DFT results

With B3LYP-D3(BJ) energies with OrbMol vibrations in transition-state theory and a hole-coating simulation, we obtain for SiMe(NMe2)3, 400 °C a log10 of the coated area fraction on the slower surface of -7.19.